Simulation summary

formula	space group	functional	atomic volume [Å^3/atom]
MgLa2InN	P4/mmm	hybrid DFT (HSE06)	23.9